DFT results

At the DFT (PBEsol) level, the band of the Si-Cl stretch of Cl bonded to Si (mixed with the Si-Si stretch of Si bonded to three Cl and Si; the higher in wavenumber of 2 such; one mode per cell) at the reacting site after the step O-Si(SiCl3)Cl2* + H2O → O-Si(SiCl3)Cl(OH)* + HCl (earlier: Si2Cl6 binds at O-H and loses Cl as HCl; SiCl3 = trichlorosilyl) on a-InGaZnO4 (6.9 OH/nm²) (cell covering 1.2 square nanometres) (remark: not checked against measurements; one small patch, and a learned potential made the glass; another conformer than in r2SCAN+rVV10; the product may have lower forms; rough, from few k-points) shows an infrared intensity (per cell, summed over both in-plane directions) of 68 km/mol.
According to rev-vdW-DF2, the band of the antisymmetric N-H stretch of NH2 bonded to two Hf (one mode per cell) at the reacting site before the step N-H* + SiMe3(NMe2) → N-SiMe3* + HNMe2 on aminated monoclinic HfO2(001) with 3.8 bridging NH2 and 3.8 bridging OH per nm² (cell covering 1.1 square nanometres) (remark: not checked against measurements) has an infrared intensity (per cell, field normal to the surface) of 1.2 km/mol.
At the r²SCAN+rVV10 level, the band of the Ge-H stretch of GeH bonded to three Si (one mode per cell) at the reacting site after the step AsH3(g) → AsH2* + H* (at neighbouring atoms of two dimers in one row (bare Ge and bare Ge)) on bare Si(001)-2×1 (cell covering 2.4 square nanometres) (remark: not checked against measurements; the product may have lower forms) shows an infrared intensity (per cell, field normal to the surface) of 15 km/mol.
At the r²SCAN+rVV10 level, the band of the C-C stretch of CH bonded to two C and Hf (mixed with the bend of CH bonded to two C and Hf; C-C stretch of CH3 bonded to C; the highest in wavenumber of 3 such; 2 modes per cell) at the reacting site after the step O-H* + Hf(MeCp)2Me(OMe) → O-Hf(MeCp)2(OMe)* + CH4 on SiO2(101) (α-cristobalite, 4.9 single silanols/nm²) (cell covering 1.6 square nanometres) (remark: not checked against measurements; the product may have lower forms) shows an infrared intensity (per cell, field normal to the surface) of 1.5 km/mol.
According to DFT (PBEsol), the band of the umbrella of CH3 bonded to C (mixed with the C-C stretch of CH2 bonded to C and Ru; scissor of CH2 bonded to C and Ru; the lower in wavenumber of 2 such; one mode per cell) at the reacting site after the step Ru(dmbd)(CO)3 → Ru(dmbd)(CO)2* + CO* (dmbd = 2,3-dimethylbutadiene) on clean (110) surface of molybdenum (cell covering 1.1 square nanometres) (remark: not checked against measurements; the product may have lower forms) has an infrared intensity (per cell, field normal to the surface) of 0.0 km/mol.
At the DFT (PBEsol) level, the band of the rock of NH2 bonded to Si (mixed with the wag of NH2 bonded to Hf and Si; the higher in wavenumber of 2 such; one mode per cell) at the reacting site after the step N-H* + HfCl4 → N-HfCl3* + HCl on a-Si3N4 with 4.3 NH2 sites/nm² and 4.3 NH sites/nm² (cell covering 1.2 square nanometres) (remark: not checked against measurements; one small patch, and a learned potential made the glass; the product may have lower forms) shows an infrared intensity (per cell, field normal to the surface) of 2.2 km/mol.
According to DFT (PBEsol), the band of the bend of OH bonded to three La (mixed with the bend of OH bonded to two La; the 2nd highest in wavenumber of 3 such; 2 modes per cell) at the reacting site before the step O-H* + MoO2Cl2 → O-MoO2Cl* + HCl on hydroxylated (0001) face of La2O3 in the hexagonal phase with an areal density of 10.0 OH per nm² (cell covering 1.2 square nanometres) (remark: not checked against measurements; one of several forms of this termination) has an infrared intensity (per cell, field normal to the surface) of 49 km/mol.
At the r²SCAN+rVV10 level, the band of the O-H stretch of OH bonded to two Al (2 modes per cell) at the reacting site after the step O-SiMe3* + ZnEt2 → O-ZnEt* + SiMe3Et (earlier: SiMe3(NMe2) binds at O-H and loses NMe2 as HNMe2) on hydroxylated α-Al2O3(0001) (15.3 bridging OH/nm²) (cell covering 1.4 square nanometres) (remark: not checked against measurements; the product may have lower forms) shows an infrared intensity (per cell, field normal to the surface) of 22 km/mol.